Computed values

## α-cristobalite SiO2(101) surface with 4.9 single silanol groups/nm², reaction O-SiH(NMe2)2* + tBuOH → O-SiH(NMe2)(OtBu)* + HNMe2 (co-reactant's ligand exchange; following O-H* + SiH(NMe2)3 → O-SiH(NMe2)2* + HNMe2; the grafted Si is bonded to one O of the surface), A_cell = 1.63 nm²
HSE06-D3(BJ)//r2SCAN+rVV10 results
remark: not checked against measurements
adsorption energy E_ads of the reactant (negative = exothermic): -0.88 eV
reaction energy after byproduct desorption, relative to the separated reactants: -0.41 eV
energy of the separated products relative to the separated reactants for the best site identified: -0.62 eV
E(adsorbed products before desorption) − E(separated reactants): -0.80 eV
energy cost of releasing the product molecule from the surface into the gas phase: 0.39 eV